DFT results

Q: What does DFT-PBEsol give for Zn substituting for Pd (11-fold site) in Pd2P [P31m] (1 in 18)?
A: The unit cell dimension a is 6.415 Å, the cell length c is 3.568 Å, the average distance from the dopant site to its 11 nearest neighbors is 2.727 Å and the atomic volume change ΔΩ/Ω0 is 0.735 %.

Q: What does DFT-PBEsol give for Cu at the Zn position in NaLiZnO₂ [P3m1] (substituted fraction x = 1/9)?
A: The computed widest band gap in the vicinity of the Fermi level is 1.030 eV and the computed E_LUMO − E_HOMO is 0.041 eV.

Q: What does DFT-PBEsol give for CuAl₂Se₃I (010) [Cm] (film thickness 5.8 Å)?
A: The ionization energy is 4.93 eV.

Task: estimate the DFT (r2SCAN) result for Fe₂Pd₈Al [C2/m].
Answer: formation energy -0.32 eV/atom

Task: estimate the DFT-PBEsol result for Co at the Hf position in cubic hafnium(IV) nitride (substituted fraction x = 1/12) (remark: doubtful: the result may have an error that comes from the set-up or the analysis).
Answer: average distance from the dopant site to its 8 nearest neighbors 2.244 Å

Q: What does PBEsol+D3 give for CaMg2Bi2 [Fmmm]?
A: The mean density of states in a window of roughly ±0.4 eV centred on EF is 0.153 states/eV per atom.

Task: estimate the DFT-PBEsol result for Cl at the O position (next to 3 Ir) in MoIr₃O₈ [R3̄] (substituted fraction x = 1/16).
Answer: substitution energy 2.85 eV

Q: What does DFT-PBEsol give for a neutral missing O atom (next to 3 Pt) in a sheet of MnPt₃O₈ (36-atom simulation cell) (remark: not the ground state)?
A: The total magnetization of the cell is 9 μB and the largest local magnetic moment (spin contribution) is 2.594 μB.